First-principles data

Formula	Symmetry	System	Theory	Result
tetragonal ZrGa2Al3	P-4m2	-	mBEEF	V/N 18 Å^3/atom
orthorhombic AcBr2I	Cmcm	+2% [010] uniaxial strain	DFT-r2SCAN	lowest zone-center optical phonon frequency (negative if imaginary) 39.74 1/cm; one-third of the trace of the high-frequency dielectric tensor 4.218; directionally averaged long-wavelength refractive index 2.054